{"formula": "Na5RbS6", "sg": "Amm2", "xc": "HSE06", "calculated VBM–CBM gap [eV]": 1.91}
{"formula": "3C-SiC", "sg": "F-43m", "xc": "r2SCAN+D3(BJ)", "enthalpy of formation [eV per atom]": -0.38, "measured": "formation enthalpy = -62.7 kJ/mol (3C, 298 K)"}
{"formula": "Ga2InP3", "sg": "I-4m2", "case": "uniaxial strain ε = -3.6% along [100]", "xc": "GFN1-xTB (tight binding)", "total energy per atom referenced to zero strain [meV/atom]": 9.732, "uniaxial normal stress (compression negative) [GPa]": -3.764}
{"formula": "Lu3O7Ta", "sg": "Cmmm", "xc": "vdW-DF-cx", "electron effective mass m* [m_e]": 0.47}